First-principles data

r²SCAN+rVV10 with HSE06 band edges predicts that ruthenium replacing molybdenum in 3R-MoS2 (space group R3m, rhombohedral) has a zero-phonon line for electron capture in charge state +1 of 0.90 eV, a lattice reorganization energy λ (e⁻ capture, initial q = +1) of 0.17 eV, an avg. phonon energy (e⁻ capture at q = +1) of 22 meV, a Huang–Rhys factor S (lower bound, electron capture, q = +1) of 7.5, a classical barrier for nonradiative electron capture in the +1 charge state of 0.82 eV and a spectral width of the emission at T = 300 K (e⁻ capture, initial q = +1) of 0.22 eV.
DD-RSH-CAM gives yttrium replacing boron in cubic BN (space group F-43m, cubic) (remark: not converged with the cell's size) a zero-phonon line for electron capture in charge state +1 of 5.82 eV, a lattice reorganization energy λ (e⁻ capture, initial q = +1) of 0.78 eV, an avg. phonon energy (e⁻ capture at q = +1) of 113 meV, a Huang–Rhys factor S (lower bound, electron capture, q = +1) of 6.9, a classical barrier for nonradiative electron capture in the +1 charge state of 8.08 eV and an E_em (radiative e⁻ capture, initial charge +1) of 5.04 eV.
DD-RSH-CAM predicts that Ni on Si's site in 3C-SiC (space group F-43m) (remark: this method missed its lab check on levels) has a zero-phonon line for electron capture in charge state 0 of 1.56 eV, a lattice reorganization energy λ (e⁻ capture, initial q = 0) of 0.28 eV, an avg. phonon energy (e⁻ capture at q = 0) of 75 meV, a Huang–Rhys factor S (lower bound, electron capture, q = 0) of 3.7, a classical barrier for nonradiative electron capture in the 0 charge state of 1.48 eV and an E_em (radiative e⁻ capture, initial charge 0) of 1.28 eV.
DD-RSH-CAM gives barium replacing zinc in rhombohedral ZnInGaO4 (space group R3m, rhombohedral) a zero-phonon line for electron capture in charge state +1 of 3.06 eV, a lattice reorganization energy λ (e⁻ capture, initial q = +1) of 1.26 eV, an avg. phonon energy (e⁻ capture at q = +1) of 43 meV, a Huang–Rhys factor S (lower bound, electron capture, q = +1) of 29.1, a classical barrier for nonradiative electron capture in the +1 charge state of 0.64 eV and an E_em (radiative e⁻ capture, initial charge +1) of 1.80 eV.
r²SCAN with HSE06 band edges predicts that the arsenic interstitial in rutile GeO2 (remark: a lower state may be missing) has a zero-phonon line for hole capture in charge state +1 of 2.92 eV, a Franck–Condon relaxation energy on hole trapping by the +1 charge state of 1.32 eV, a ⟨ħω⟩ (h⁺ capture, initial q = +1) of 59 meV, a lower bound to the Huang-Rhys S factor for hole capture at a centre in charge state +1 of 22.5, a ΔE_b (classical, nonradiative hole capture, q = +1) of 0.48 eV and an emission linewidth at 300 K for hole capture by the +1 charge state of 0.73 eV.
r²SCAN with HSE06 band edges predicts that lanthanum replacing titanium in cubic SrTiO3 (remark: this method missed its lab check on levels) has a zero-phonon line for electron capture in charge state 0 of 2.63 eV, a lattice reorganization energy λ (e⁻ capture, initial q = 0) of 1.34 eV, an avg. phonon energy (e⁻ capture at q = 0) of 63 meV, a Huang–Rhys factor S (lower bound, electron capture, q = 0) of 21.4, a classical barrier for nonradiative electron capture in the 0 charge state of 0.31 eV and a spectral width of the emission at T = 300 K (e⁻ capture, initial q = 0) of 0.75 eV.
DD-RSH-CAM predicts that B on Zr's site in HfZrO4 (space group P-1) (an ordered alloy) (remark: this method missed its lab check on levels) has a zero-phonon line for electron capture in charge state 0 of 4.78 eV, a lattice reorganization energy λ (e⁻ capture, initial q = 0) of 1.56 eV, an avg. phonon energy (e⁻ capture at q = 0) of 59 meV, a Huang–Rhys factor S (lower bound, electron capture, q = 0) of 26.2, a classical barrier for nonradiative electron capture in the 0 charge state of 1.66 eV and an E_em (radiative e⁻ capture, initial charge 0) of 3.22 eV.
DD-RSH-CAM predicts that the molybdenum interstitial in o-HfO2 (space group Pca2_1, orthorhombic) (remark: a lower state may be missing; this method missed its lab check on levels) has a zero-phonon line for hole capture in charge state +1 of 4.05 eV, a Franck–Condon relaxation energy on hole trapping by the +1 charge state of 0.92 eV, a ⟨ħω⟩ (h⁺ capture, initial q = +1) of 59 meV, a ΔE_b (classical, nonradiative hole capture, q = +1) of 2.65 eV, an emission peak energy for radiative hole capture in charge state +1 of 3.13 eV and an emission linewidth at 300 K for hole capture by the +1 charge state of 0.61 eV.
r²SCAN with HSE06 band edges gives hafnium replacing silicon in orthorhombic Si2ON2 (space group Cmc2_1, orthorhombic) a zero-phonon line for hole capture in charge state -2 of 5.11 eV, a Franck–Condon relaxation energy on hole trapping by the -2 charge state of 2.37 eV and an emission linewidth at 300 K for hole capture by the -2 charge state of 0.93 eV.
hybrid DFT (HSE06) gives an aluminum substitutional in cubic C (space group Fd-3m, cubic) (remark: not checked against measurements) a zero-phonon line for electron capture in charge state 0 of 4.37 eV, a lattice reorganization energy λ (e⁻ capture, initial q = 0) of 0.19 eV, an avg. phonon energy (e⁻ capture at q = 0) of 146 meV, a Huang–Rhys factor S (lower bound, electron capture, q = 0) of 1.3, a classical barrier for nonradiative electron capture in the 0 charge state of 22.58 eV and an E_em (radiative e⁻ capture, initial charge 0) of 4.17 eV.
DD-RSH-CAM gives interstitial Mo in In3AlAs4 (space group P-43m) (an ordered alloy) (remark: a lower state may be missing; a charge may not be stable; this method missed its lab check on levels) a zero-phonon line for electron capture in charge state +3 of 0.91 eV, a lattice reorganization energy λ (e⁻ capture, initial q = +3) of 0.15 eV, an avg. phonon energy (e⁻ capture at q = +3) of 27 meV, a Huang–Rhys factor S (lower bound, electron capture, q = +3) of 5.8, a classical barrier for nonradiative electron capture in the +3 charge state of 0.93 eV and an E_em (radiative e⁻ capture, initial charge +3) of 0.76 eV.
hybrid DFT (HSE06) predicts that tungsten replacing zirconium in t-ZrO2 has a zero-phonon line for hole capture in charge state +1 of 3.50 eV, a Franck–Condon relaxation energy on hole trapping by the +1 charge state of 1.18 eV, a ⟨ħω⟩ (h⁺ capture, initial q = +1) of 75 meV, a lower bound to the Huang-Rhys S factor for hole capture at a centre in charge state +1 of 15.9, a ΔE_b (classical, nonradiative hole capture, q = +1) of 1.13 eV and an emission peak energy for radiative hole capture in charge state +1 of 2.31 eV.
hybrid DFT (HSE06) predicts that the silver interstitial in alpha-Si3N4 (remark: a lower state may be missing; a charge may not be stable; this method missed its lab check on levels) has a zero-phonon line for hole capture in charge state 0 of 4.89 eV, a Franck–Condon relaxation energy on hole trapping by the 0 charge state of 0.84 eV, a ⟨ħω⟩ (h⁺ capture, initial q = 0) of 75 meV, a lower bound to the Huang-Rhys S factor for hole capture at a centre in charge state 0 of 11.3, a ΔE_b (classical, nonradiative hole capture, q = 0) of 4.84 eV and an emission peak energy for radiative hole capture in charge state 0 of 4.04 eV.
r²SCAN with HSE06 band edges predicts that the nickel interstitial in cubic GaP (remark: a lower state may be missing) has a zero-phonon line for electron capture in charge state +1 of 1.79 eV, a lattice reorganization energy λ (e⁻ capture, initial q = +1) of 0.12 eV, an avg. phonon energy (e⁻ capture at q = +1) of 31 meV, a Huang–Rhys factor S (lower bound, electron capture, q = +1) of 3.8, a classical barrier for nonradiative electron capture in the +1 charge state of 5.83 eV and a spectral width of the emission at T = 300 K (e⁻ capture, initial q = +1) of 0.20 eV.
r²SCAN with HSE06 band edges gives sulfur replacing oxygen in ferroelectric LiNbO3 (space group R3c, rhombohedral) a zero-phonon line for electron capture in charge state +1 of 2.79 eV, a lattice reorganization energy λ (e⁻ capture, initial q = +1) of 0.99 eV, an avg. phonon energy (e⁻ capture at q = +1) of 57 meV, a Huang–Rhys factor S (lower bound, electron capture, q = +1) of 17.4, a classical barrier for nonradiative electron capture in the +1 charge state of 0.81 eV and a spectral width of the emission at T = 300 K (e⁻ capture, initial q = +1) of 0.63 eV.
r²SCAN with HSE06 band edges predicts that interstitial Cr in zinc-blende ZnSe (space group F-43m) (remark: a lower state may be missing) has a zero-phonon line for electron capture in charge state +2 of 1.68 eV, a lattice reorganization energy λ (e⁻ capture, initial q = +2) of 0.44 eV and a spectral width of the emission at T = 300 K (e⁻ capture, initial q = +2) of 0.36 eV.
DD-RSH-CAM predicts that interstitial Co in FeSi-type RuSi (space group P213) (remark: an unsure finite-size correction; a lower state may be missing; this method missed its lab check on levels) has a zero-phonon line for electron capture in charge state +1 of 0.26 eV, a lattice reorganization energy λ (e⁻ capture, initial q = +1) of 0.06 eV, an E_em (radiative e⁻ capture, initial charge +1) of 0.20 eV and a spectral width of the emission at T = 300 K (e⁻ capture, initial q = +1) of 0.13 eV.
hybrid DFT (HSE06) predicts that the nickel interstitial in zincblende AlAs (remark: a lower state may be missing; this method missed its lab check on levels) has a zero-phonon line for electron capture in charge state +1 of 1.13 eV, a lattice reorganization energy λ (e⁻ capture, initial q = +1) of 0.38 eV, an avg. phonon energy (e⁻ capture at q = +1) of 28 meV, a Huang–Rhys factor S (lower bound, electron capture, q = +1) of 13.3, a classical barrier for nonradiative electron capture in the +1 charge state of 0.38 eV and an E_em (radiative e⁻ capture, initial charge +1) of 0.76 eV.
r²SCAN with HSE06 band edges predicts that ruthenium replacing lanthanum in hexagonal La2O3 has a zero-phonon line for electron capture in charge state +2 of 2.94 eV, a lattice reorganization energy λ (e⁻ capture, initial q = +2) of 0.86 eV, an avg. phonon energy (e⁻ capture at q = +2) of 62 meV, a Huang–Rhys factor S (lower bound, electron capture, q = +2) of 13.9, a classical barrier for nonradiative electron capture in the +2 charge state of 1.26 eV and a spectral width of the emission at T = 300 K (e⁻ capture, initial q = +2) of 0.60 eV.
hybrid DFT (HSE06) gives the molybdenum interstitial in alpha-Ga2O3 (space group R-3c, rhombohedral) (remark: a lower state may be missing; the guest may have taken a host atom's site; this method missed its lab check on levels) a zero-phonon line for hole capture in charge state +3 of 2.64 eV, a Franck–Condon relaxation energy on hole trapping by the +3 charge state of 1.02 eV, a ⟨ħω⟩ (h⁺ capture, initial q = +3) of 73 meV, a lower bound to the Huang-Rhys S factor for hole capture at a centre in charge state +3 of 14.0, a ΔE_b (classical, nonradiative hole capture, q = +3) of 0.64 eV and an emission peak energy for radiative hole capture in charge state +3 of 1.62 eV.
hybrid DFT (HSE06) predicts that copper replacing titanium in rutile TiO2 (space group P4_2/mnm, tetragonal) (remark: this method missed its lab check on levels) has a zero-phonon line for electron capture in charge state -1 of 2.46 eV, a lattice reorganization energy λ (e⁻ capture, initial q = -1) of 0.85 eV, an avg. phonon energy (e⁻ capture at q = -1) of 80 meV, a Huang–Rhys factor S (lower bound, electron capture, q = -1) of 10.6, a classical barrier for nonradiative electron capture in the -1 charge state of 0.76 eV and an E_em (radiative e⁻ capture, initial charge -1) of 1.61 eV.
hybrid DFT (HSE06) gives the iron interstitial in monoclinic InAl7N8 (space group Cm, monoclinic) (ordered phase of the alloy) (remark: a lower state may be missing; this method missed its lab check on levels) a zero-phonon line for hole capture in charge state 0 of 3.73 eV, a Franck–Condon relaxation energy on hole trapping by the 0 charge state of 0.79 eV, an emission peak energy for radiative hole capture in charge state 0 of 2.94 eV and an emission linewidth at 300 K for hole capture by the 0 charge state of 0.59 eV.
hybrid DFT (HSE06) predicts that yttrium replacing tantalum in B-Ta2O5 (space group C2/c, monoclinic) (remark: a charge may not be stable) has a zero-phonon line for electron capture in charge state -1 of 3.58 eV, a lattice reorganization energy λ (e⁻ capture, initial q = -1) of 1.65 eV, an avg. phonon energy (e⁻ capture at q = -1) of 52 meV, a Huang–Rhys factor S (lower bound, electron capture, q = -1) of 31.9, a classical barrier for nonradiative electron capture in the -1 charge state of 0.56 eV and an E_em (radiative e⁻ capture, initial charge -1) of 1.93 eV.
DD-RSH-CAM predicts that Y on Li's site in ferroelectric LiTaO3 (space group R3c) has a zero-phonon line for hole capture in charge state +1 of 5.94 eV, a Franck–Condon relaxation energy on hole trapping by the +1 charge state of 0.82 eV, a ⟨ħω⟩ (h⁺ capture, initial q = +1) of 86 meV, a lower bound to the Huang-Rhys S factor for hole capture at a centre in charge state +1 of 9.5, a ΔE_b (classical, nonradiative hole capture, q = +1) of 8.05 eV and an emission peak energy for radiative hole capture in charge state +1 of 5.13 eV.
hybrid DFT (HSE06) gives Na on Sc's site in ScAl7N8 (space group Cm) (an ordered alloy) (remark: a charge may not be stable) a zero-phonon line for electron capture in charge state -1 of 3.26 eV, a lattice reorganization energy λ (e⁻ capture, initial q = -1) of 0.73 eV, an avg. phonon energy (e⁻ capture at q = -1) of 76 meV, a Huang–Rhys factor S (lower bound, electron capture, q = -1) of 9.6, a classical barrier for nonradiative electron capture in the -1 charge state of 2.17 eV and an E_em (radiative e⁻ capture, initial charge -1) of 2.53 eV.
hybrid DFT (HSE06) gives carbon replacing aluminum in rhombohedral perovskite LaAlO3 (remark: a charge may not be stable; this method missed its lab check on levels) a zero-phonon line for hole capture in charge state 0 of 4.23 eV, a Franck–Condon relaxation energy on hole trapping by the 0 charge state of 2.04 eV, a ⟨ħω⟩ (h⁺ capture, initial q = 0) of 94 meV, a lower bound to the Huang-Rhys S factor for hole capture at a centre in charge state 0 of 21.8, a ΔE_b (classical, nonradiative hole capture, q = 0) of 0.59 eV and an emission peak energy for radiative hole capture in charge state 0 of 2.19 eV.
hybrid DFT (HSE06) predicts that bismuth replacing hafnium in hafnon (HfSiO4) (remark: a charge may not be stable; this method missed its lab check on levels) has a zero-phonon line for electron capture in charge state 0 of 5.15 eV, a lattice reorganization energy λ (e⁻ capture, initial q = 0) of 1.00 eV, an avg. phonon energy (e⁻ capture at q = 0) of 92 meV, a Huang–Rhys factor S (lower bound, electron capture, q = 0) of 10.9, a classical barrier for nonradiative electron capture in the 0 charge state of 4.27 eV and an E_em (radiative e⁻ capture, initial charge 0) of 4.14 eV.
DD-RSH-CAM predicts that the titanium interstitial in monoclinic GaAl7N8 (space group Cm, monoclinic) (ordered phase of the alloy) (remark: a lower state may be missing; this method missed its lab check on levels) has a zero-phonon line for electron capture in charge state +3 of 3.45 eV, a lattice reorganization energy λ (e⁻ capture, initial q = +3) of 1.12 eV, an E_em (radiative e⁻ capture, initial charge +3) of 2.33 eV and a spectral width of the emission at T = 300 K (e⁻ capture, initial q = +3) of 0.73 eV.
DD-RSH-CAM gives silver replacing tungsten in tungstenite (WS2) (space group P6_3/mmc, hexagonal) (remark: a lower state may be missing) a zero-phonon line for hole capture in charge state -2 of 1.19 eV, a Franck–Condon relaxation energy on hole trapping by the -2 charge state of 0.03 eV, an emission peak energy for radiative hole capture in charge state -2 of 1.16 eV and an emission linewidth at 300 K for hole capture by the -2 charge state of 0.10 eV.
DD-RSH-CAM predicts that boron replacing scandium in cubic Sc2O3 (space group Ia-3, cubic) (24d Wyckoff site with 6 oxygen neighbors, average site–O distance 2.12 Å) (remark: a charge may not be stable) has a zero-phonon line for electron capture in charge state +1 of 5.16 eV, a lattice reorganization energy λ (e⁻ capture, initial q = +1) of 1.35 eV, an avg. phonon energy (e⁻ capture at q = +1) of 62 meV, a Huang–Rhys factor S (lower bound, electron capture, q = +1) of 21.9, a classical barrier for nonradiative electron capture in the +1 charge state of 2.68 eV and an E_em (radiative e⁻ capture, initial charge +1) of 3.81 eV.
hybrid DFT (HSE06) gives potassium replacing aluminum in α-Al2O3 a zero-phonon line for electron capture in charge state -1 of 5.96 eV, a lattice reorganization energy λ (e⁻ capture, initial q = -1) of 1.55 eV, an avg. phonon energy (e⁻ capture at q = -1) of 89 meV, a Huang–Rhys factor S (lower bound, electron capture, q = -1) of 17.4, a classical barrier for nonradiative electron capture in the -1 charge state of 3.15 eV and an E_em (radiative e⁻ capture, initial charge -1) of 4.41 eV.
r²SCAN with HSE06 band edges gives molybdenum replacing aluminum in YAG (Y3Al5O12) (Wyckoff 16a site, 6-fold coordinated by O, mean neighbour distance 1.92 Å) a zero-phonon line for electron capture in charge state +2 of 3.57 eV, a lattice reorganization energy λ (e⁻ capture, initial q = +2) of 0.98 eV, an avg. phonon energy (e⁻ capture at q = +2) of 86 meV, a Huang–Rhys factor S (lower bound, electron capture, q = +2) of 11.4, a classical barrier for nonradiative electron capture in the +2 charge state of 1.70 eV and a spectral width of the emission at T = 300 K (e⁻ capture, initial q = +2) of 0.71 eV.